First-principles data

1. monoclinic hafnium oxide (P2₁/c), ruthenium interstitial (Ruᵢ), charge +2, spin 1, about Ci symmetry: r2SCAN on HSE06 geometries (remark: the ground state is unsure) summed spin population Σρ(Hf) -0.01 electrons, summed spin population Σρ(O) 0.41 electrons, summed spin population Σρ(Ru) 1.59 electrons
2. zircon-type hafnium silicate, silicon vacancy defect (Vac_Si), charge -3, spin 1/2, about Cs symmetry: HSE06 (remark: this charge is never the stable one) summed spin population Σρ(Hf) -0.01 electrons, summed spin population Σρ(O) 1.00 electrons, summed spin population Σρ(Si) 0.01 electrons